Simulation summary

Boltzmann equation in PET-MAD, on a structure that the potential relaxed and DFT didn't predicts that ZnCN$_2$ (space group I-4m2) (temperature: 300) has a coherence fraction κ$_C$/κ$_L$ at 300 K (MLIP, BTE) of 5.83 %, a relative contribution of four-phonon processes to the scattering of heat-carrying modes at 300 K, from the Boltzmann transport equation with a machine-learned potential of 36.0 %, a phonon mean-free-path at a normalised accumulated thermal conductivity of 0.5 at 300 K (Peierls–Boltzmann equation, ML interatomic potential) of 14.9 nm, an a-axis lattice thermal conductivity at 300 K (BTE, machine-learned potential) of 9.29 W m-1 K-1, a κ$_L$ along b at 300 K (BTE, MLIP) of 9.29 W m-1 K-1 and a c-axis lattice thermal conductivity at 300 K from the Boltzmann transport equation with a machine-learned potential of 5.35 W m-1 K-1.
r2SCAN+rVV10 predicts that RbTlGa$_2$Te$_3$ (space group C2/m) has a formation enthalpy of -0.61 eV atom⁻¹.
r2SCAN predicts that Na$_2$Nd$_3$Te$_2$Se$_3$ (space group R3m) has a D$_{calc}$ of 5.47 g cm⁻³, an energy relative to competing phases of 31 meV/atom and a DOS at the Fermi level of 0.16 per eV per atom.
Boltzmann equation in the hybrid HSE06 gives NaCuO$_2$ (space group Cmcm) (temperature: 300) a direction-averaged lattice thermal conductivity κ$_{lat}$ at 300 K from the HSE06 phonon BTE of 7.32 W m-1 K-1, a lowest principal lattice thermal conductivity κ$_{lat}$ at T = 300 K with the HSE06 hybrid functional of 2.70 W m-1 K-1, a κ$_L$,max/κ$_L$,min (HSE06, 300 K) of 5.7, a mean relative phonon linewidth at 300 K (HSE06) of 3.6 % and a coherence (tunnelling) conductivity normalised to total κ$_L$ at 300 K (HSE06 + BTE) of 6.16 %.
Boltzmann equation in PET-MAD, on a structure that the potential relaxed and DFT didn't gives Na$_2$LiAs (space group R3m) (temperature: 300) an orientationally averaged κ$_{ph}$ at T = 300 K from the BTE with MLIP force constants of 1.89 W m-1 K-1, a lattice thermal conductivity along the most conductive direction at 300 K from the Boltzmann transport equation with a machine-learned potential of 2.12 W m-1 K-1, a lowest directional lattice thermal conductivity at 300 K from the Boltzmann transport equation with a machine-learning interatomic potential of 1.43 W m-1 K-1, a MLIP-based Boltzmann-transport lattice thermal conductivity anisotropy (highest/lowest direction) at 300 K of 1.48, a mean phonon thermal conductivity κ$_{ph}$ at 300 K for isotopically pure material (Boltzmann transport, machine-learned force field) of 1.90 W m-1 K-1 and a mean frequency-normalised phonon linewidth at 300 K from MLIP-based Boltzmann transport of 3.65 %.
r2SCANh gives LiAlAs2 (space group Pca21) a magnetic moment of 0.00 Bohr magnetons per atom.
r2SCAN+rVV10 gives AgAl$_2$SbTe$_2$ (space group I-4m2) a compression modulus of 52 GPa.
HSE06 predicts that SiTe$_2$ (space group Ibam) has a V/N of 40.6 A^3/atom.